Calculated properties

YAgCu [I4mm], Sc substituting for Y, 1 in 9 | PET-OMat-S (machine-learned potential) | ΔE_sub: 0.05 eV